Calculated properties

[HSE] delafossite CoPdO2 in R-3m: N(E) within ~0.2 eV of EF = 0.077 states/eV per atom
[DFT-LDA] Ga2SrBaSi2 in No. 99: N(E) within ~0.2 eV of EF = 0.456 states/eV per atom
[r²SCAN] ScMg4Sr in No. 216, +2.4% uniaxial strain along [110]: N(E) within ~0.2 eV of EF = 0.753 states/eV per atom, E(ε) − E(0) = 2.960 meV atom⁻¹, longitudinal stress in uniaxial tension (+) or compression (−) = 1.335 GPa
[rMGGAC] PtBa4P in No. 10, +1% biaxial strain in the (010) plane, other dimensions held: N(E) within ~0.2 eV of EF = 0.606 states/eV per atom
[AM05] Sr2Na2NiO2Se2 in I4/mmm: N(E) within ~0.2 eV of EF = 0.445 states/eV per atom, spin polarization around the Fermi energy = -67.61 %, maximum local spin moment = 0.695 Bohr magnetons
[r²SCAN] CuRh2Pt in I4/mmm, on the lattice of IrRh2Pt: N(E) within ~0.2 eV of EF = 1.094 states/eV per atom, mean Fermi speed = 2.692 10⁵ m/s, direction-averaged ωp = 4.446 eV, intraband plasma frequency ωp (E ∥ ab) = 5.010 eV, bare c-axis plasma frequency ωp,c = 3.017 eV, ρ0λ averaged over transport directions = 9.786 10⁻¹⁶ Ω m²
[optB86b-vdW] SbTe5 in P2/m, +2% biaxial strain in the (001) plane: N(E) within ~0.2 eV of EF = 0.489 states/eV per atom
[r²SCAN+SOC] Ga2ZnAgSr in No. 119: N(E) within ~0.2 eV of EF = 0.424 states/eV per atom
[r²SCAN+SOC] Cu2AuSbS4 in No. 121, -2% uniaxial strain along [001]: N(E) within ~0.2 eV of EF = 0.085 states/eV per atom
[HSE] MoNbSi4 in No. 123: N(E) within ~0.2 eV of EF = 0.189 states/eV per atom, Voigt–Reuss–Hill shear modulus = 176.0 GPa, E_Hill = 411.3 GPa, elastic stiffness constant C11 = 349.0 GPa, elastic stiffness constant C12 = 142.5 GPa, elastic stiffness constant C13 = 100.5 GPa
[r²SCAN] MnGaGe in P4/nmm: N(E) within ~0.2 eV of EF = 0.507 states/eV per atom, spin polarization around the Fermi energy = -23.99 %, maximum local spin moment = 3.316 Bohr magnetons [measured: ordered moment = 1.66 μB (Cu2Sb type, for Mn, M(I) site)]
[r²SCAN] InGa2Te2 in R3m: N(E) within ~0.2 eV of EF = 0.296 states/eV per atom, Voigt–Reuss–Hill shear modulus = 23.16 GPa, E_Hill = 57.59 GPa, νH = 0.243, polycrystalline longitudinal sound velocity = 3.288 km/s, S-wave velocity of the polycrystalline material = 1.915 km/s
[rMS-RPBEl] Sc3S in No. 63: N(E) within ~0.2 eV of EF = 0.883 states/eV per atom
[MS2] SnCdNaK in No. 216: N(E) within ~0.2 eV of EF = 0.124 states/eV per atom
[GGA-PBEsol] CsVP2 in Fd-3m: N(E) within ~0.2 eV of EF = 0.480 states/eV per atom, Voigt–Reuss–Hill shear modulus = 2.97 GPa, E_Hill = 8.73 GPa, elastic stiffness constant C11 = 49.05 GPa, elastic stiffness constant C12 = 46.77 GPa, elastic stiffness constant C44 = 5.52 GPa
[r²SCAN] InAg2Hf in No. 225: N(E) within ~0.2 eV of EF = 0.335 states/eV per atom, mean Fermi speed = 7.456 10⁵ m/s, direction-averaged ωp = 5.219 eV, ρ0λ averaged over transport directions = 13.97 10⁻¹⁶ Ω m²
[r²SCAN+SOC] BaPdAlIn in R3m, on the lattice of BaPdZnIn: N(E) within ~0.2 eV of EF = 0.709 states/eV per atom, mean Fermi speed = 3.998 10⁵ m/s
[HSE] AlRh2Ta in No. 225: N(E) within ~0.2 eV of EF = 0.774 states/eV per atom, mean Fermi speed = 3.113 10⁵ m/s
[r²SCAN+rVV10] FeGeO3 (iron metagermanate) in No. 51: N(E) within ~0.2 eV of EF = 0.095 states/eV per atom, spin polarization around the Fermi energy = -85.44 %, maximum local spin moment = 3.539 Bohr magnetons
[GGA-PBEsol] AgHf3 in No. 123: N(E) within ~0.2 eV of EF = 0.791 states/eV per atom, Voigt–Reuss–Hill shear modulus = 55.25 GPa, E_Hill = 143.7 GPa, elastic stiffness constant C11 = 202.4 GPa, elastic stiffness constant C12 = 57.67 GPa, elastic stiffness constant C13 = 99.99 GPa
[DFT-LDA] Al2Na5 in No. 166: N(E) within ~0.2 eV of EF = 0.468 states/eV per atom
[mBEEF] Nb2Pt3 in Immm: N(E) within ~0.2 eV of EF = 0.533 states/eV per atom
[r²SCAN] SnPd2SrP in No. 107: N(E) within ~0.2 eV of EF = 0.414 states/eV per atom
[mBEEF] MgLa2Ca in No. 123, on the lattice of CaLa2Zn: N(E) within ~0.2 eV of EF = 0.786 states/eV per atom, mean Fermi speed = 2.626 10⁵ m/s
[WC] ordered CdS0.6Se0.4 in No. 166: N(E) within ~0.2 eV of EF = 0.127 states/eV per atom
[rVV10] TiHfS3Se in No. 8 (remark: doubtful: it relaxed to a cell whose proportions differ from the given one's by over 8%): N(E) within ~0.2 eV of EF = 0.130 states/eV per atom, Voigt–Reuss–Hill shear modulus = 24.66 GPa, E_Hill = 61.17 GPa, elastic stiffness constant C11 = 128.1 GPa, elastic stiffness constant C12 = 27.99 GPa, elastic stiffness constant C13 = 11.82 GPa
[TPSS] ZrSb2 (zirconium diantimonide) in No. 129: N(E) within ~0.2 eV of EF = 0.409 states/eV per atom
[DFT-LDA] MoPt3Al2 in P4/mmm: N(E) within ~0.2 eV of EF = 0.489 states/eV per atom
[GGA-PBEsol] TaO (tantalum(II) oxide) in No. 166, at 8 GPa: N(E) within ~0.2 eV of EF = 0.412 states/eV per atom, mean Fermi speed = 8.055 10⁵ m/s
[TM] PdRh in No. 187, on the lattice of PtPd: N(E) within ~0.2 eV of EF = 1.726 states/eV per atom, mean Fermi speed = 2.936 10⁵ m/s, spin polarization around the Fermi energy = -15.23 %, maximum local spin moment = 0.719 Bohr magnetons
[SOGGA] MgScAu2 in Fm-3m: N(E) within ~0.2 eV of EF = 0.496 states/eV per atom, mean Fermi speed = 7.511 10⁵ m/s, direction-averaged ωp = 6.588 eV, ρ0λ averaged over transport directions = 9.163 10⁻¹⁶ Ω m²
[GGA-PBEsol] TaRhNiAu in I-4m2: N(E) within ~0.2 eV of EF = 0.393 states/eV per atom, mean Fermi speed = 4.971 10⁵ m/s, Voigt–Reuss–Hill shear modulus = 97.56 GPa, E_Hill = 258.8 GPa, elastic stiffness constant C11 = 325.9 GPa, elastic stiffness constant C12 = 217.6 GPa